DFT results

We ran WC on a tetragonal CaAl<sub>2</sub>Se<sub>4</sub>(100) slab (space group I422) (3.7 Å slab) and found that its electron affinity is 3.09 eV.